Within Boltzmann equation in r2SCAN, YAgMgTe3 (R3m) (temperature: 300) is found to have a lattice thermal conductivity (κ$_{xx}$ + κ$_{yy}$ + κ$_{zz}$)/3 at 300 K (r2SCAN, BTE) of 1.33 W/m·K, a r2SCAN BTE phonon thermal conductivity κ$_{ph}$ in the direction of poorest heat conduction at 300 K of 0.97 W/m·K, a ratio of maximum to minimum directional lattice thermal conductivity at 300 K from the Boltzmann transport equation with the r2SCAN functional of 1.56, a mean phonon Γ/ω at 300 K (r2SCAN BTE) of 6.51 % and a relative coherence contribution to the lattice thermal conductivity at 300 K (BTE, r2SCAN) of 8.54 %.

Pb$_2$ZrO$_6$ (#60) was studied in hybrid DFT (HSE06), where its theoretical E$_g$ equals 2.32 eV.

Within DFT (r2SCAN), Na$_2$PbCd$_3$O$_6$ (#151) (temperature: 300) is found to have a c-axis phonon thermal conductivity κ$_{ph}$ at T = 300 K (Boltzmann transport equation, r²SCAN meta-GGA) of 2.10 W/m·K.

Within r2SCAN+U, FeAlF$_6$ (#148) is found to have a bulk elastic modulus of 35 GPa.

Within a photodiode's simulation (drift-diffusion, with HSE06's gap and AMSET on r2SCAN's bands), ordered Sn$_{0.5}$Si$_{0.5}$O$_2$ (#141) (wavelength: 248, thickness: 2000, diameter: 80, bias: 5, gap: HSE06, bands: semilocal) is found to have a PD bandwidth of 1.07 GHz, a photodiode quantum efficiency (QE) at 248 nm of 41 %, a bandwidth-efficiency product of 0.44 GHz and a J$_{sat}$ of 300.2 A/cm².

Within DFT (r2SCAN), Ba$_4$Bi$_3$SnO$_{12}$ (#229) is found to have a smallest eigenvalue of the plasma frequency tensor of 2.79 eV, a ratio of the second-largest to the largest principal plasma energy of 1, an integrated solar absorptance A$_{sol}$ of an optically flat surface of 73 %, a visible light transmission (VLT) at 10 nm film thickness of 91 %, a −ε$_1$/ε$_2$ at 633 nm of 0.00 and an optical reflectivity at a wavelength of 633 nm of 3 %.

Within DFT (r2SCAN), Cu$_2$In$_6$O$_5$Br$_5$ (#63) is found to have a ΔR between polarizations at 555 nm of 32 points.

The (310) surface of CrF2 (P42/mnm) was studied in DFT (r2SCAN), where its specific surface energy equals 0.23 J m⁻².

C$_{12}$H$_{14}$BN (#1) was studied in r2SCAN+D4, where its bulk elastic modulus equals 9 GPa.

Within DFT (r2SCAN), Pd$_6$PH$_2$ (#63) is found to have a formation energy of -0.21 eV per atom.

MgPdAs (#216) (spin-orbit: if heavy) was studied in isotropic Eliashberg theory in r2SCAN, where its r2SCAN superconducting transition temperature from isotropic Eliashberg theory including any spin-orbit correction equals 3.0 K.

Within r2SCAN+rVV10, Cs2ZnSnTe4 (Fddd) is found to have a formation energy of -0.77 eV per atom.

ordered ScTa$_{0.1}$Nb$_{0.9}$O$_4$ (#5) was studied in DD-RSH-CAM with spin-orbit coupling, where its theoretical E$_g$ equals 5.07 eV.

Within r2SCAN+U, BaCr$_2$Si$_2$O$_7$ (#62) is found to have a mean atomic volume of 13.6 Å³/atom.

K7Th6F31 (R3) was studied in DFT (r2SCAN), where its total magnetic moment per atom equals 0.00 μ_B/atom.

ScZrMo$_2$C$_4$ (#164) was studied in DFT-PBEsol, where its mean atomic volume equals 11.0 Å³/atom.

CsGaSnTe$_4$ (#85) was studied in r2SCAN+rVV10, where its crystal density equals 4.86 g cm⁻³ and its cohesive energy equals 3.04 eV per atom.

Within r2SCAN+rVV10, IrSb2 (P21/c) is found to have a mean atomic volume of 22.1 Å³/atom.

PbP (#107) was studied in r2SCAN, from the Fermi surface, where its direction-averaged plasma frequency equals 6.83 eV.

ThNi$_2$Si$_2$ (#139) was studied in DFT (r2SCAN), where its shear modulus μ equals 82 GPa and its E equals 210 GPa.

Within DFT (r2SCAN), Sc4GaGe3O4 (P-42m) is found to have a r2SCAN resistivity of a square wire of width 8 nm at 300 K, including any spin-orbit correction of 17.6 micro-ohm cm, a τ$_{Drude}$ (300 K, r2SCAN, SOC-corrected where applicable) of 7.5 fs, a ρ$_{ph}$(77 K) from Ziman's formula (r2SCAN, with any SOC correction) of 3.17 micro-ohm cm, a Drude plasma frequency from r2SCAN, SOC-corrected where applicable of 5.78 eV, a temperature coefficient of the phonon-limited resistivity at 300 K (r2SCAN, with any spin-orbit correction) of 0.362 % per K and a ratio of the largest to the smallest principal resistivity of 50.25.

Ca$_4$NiO$_5$ (#12) was studied in DFT (r2SCAN) (remark: the magnetic order is undecided), where its maximum local magnetic moment equals 1.65 μ_B, its μ_0M_s equals 0.18 T and its energy change from FM to the most stable non-FM ordering equals 0.0 meV per magnetic atom.

Within DFT (r2SCAN), KPtBi (P213) is found to have a bulk elastic modulus of 35 GPa.

Within DFT (r2SCAN), Y$_7$In$_2$CN$_4$ (#164) is found to have a formation energy of -1.34 eV per atom.

BeSiN$_2$ (#115) (temperature: 300, grain: 20) was studied in DFT (r2SCAN), where its r2SCAN Boltzmann-transport lattice thermal conductivity κ$_l$ along the best-conducting direction at 300 K equals 320.80 W/m·K, its average LTC at 300 K excluding isotope scattering, from r2SCAN Boltzmann transport calculations equals 293.29 W/m·K, its fractional four-phonon contribution to the inverse lifetime of heat-carrying phonons at 300 K from Boltzmann transport theory at the r2SCAN level equals 2.1 %, its κ-weighted median phonon MFP (r2SCAN, BTE, 300 K) equals 157.6 nm, its lattice thermal conductivity along the a axis at 300 K from the Boltzmann transport equation with r2SCAN equals 320.80 W/m·K and its lattice thermal conductivity along the b axis at 300 K (BTE, r2SCAN) equals 320.80 W/m·K.

MoFeSi (#216) was studied in r2SCAN+rVV10, where its mean atomic volume equals 13.8 Å³/atom.

Within DFT (r2SCAN), Ti$_2$NbCN$_2$ (#160) is found to have a shear modulus μ of 190 GPa and an E of 469 GPa.

Within DFT (r2SCAN), BePdO$_2$ (#131) is found to have a shear modulus μ of 79 GPa and an E of 210 GPa.

NaMg4Ag3Sb4 (P-43m) was studied in r2SCAN+rVV10, where its shear modulus μ equals 19 GPa and its E equals 52 GPa.

Within DFT (r2SCAN), BaLaScTaO$_6$ (#216) is found to have a degree of current spin polarization (negative when minority-spin dominated) of 0.00 %, a smallest principal plasma frequency of 2.88 eV, an ω$_p$ (maximum over directions) of 2.88 eV, a resistivity–mean free path product of 21.5 10⁻¹⁶ Ω m², a ρλ along the best axis of 21.5 10⁻¹⁶ Ω m² and a resistivity × electron MFP, worst axis of 21.5 10⁻¹⁶ Ω m².

KTlRe$_2$O$_8$ (#31) was studied in DFT (r2SCAN), where its static dielectric constant κ equals 9.0.

Within DFT-PBEsol, Sc$_2$NiIn (#225) is found to have a mean atomic volume of 18.6 Å³/atom.